First-principles data

DFT (r2SCAN) gives the neutral V_N defect in ScTi₂N₂ (Immm, no. 71) a vacancy formation energy of the most electronegative element of 4.63 eV and a change in total cell magnetization due to one vacancy of 0.00 Bohr magnetons.

DFT (r2SCAN) predicts that the neutral V_Si defect in MnAlSi (I4mm, no. 107) has a vacancy formation energy of the most electronegative element of 2.70 eV and a change in total cell magnetization due to one vacancy of 4 Bohr magnetons.

DFT (r2SCAN) gives the neutral V_C defect in Sc₆Ti₂₀WC₂₆ (Fm-3m, no. 225) a vacancy formation energy of the most electronegative element of 0.60 eV and a change in total cell magnetization due to one vacancy of -0.01 Bohr magnetons.

DFT (r2SCAN) predicts that the neutral V_Se defect in wurtzite MgSe (P6₃mc, no. 186) has a vacancy formation energy of the most electronegative element of 4.57 eV and a change in total cell magnetization due to one vacancy of 0.00 Bohr magnetons.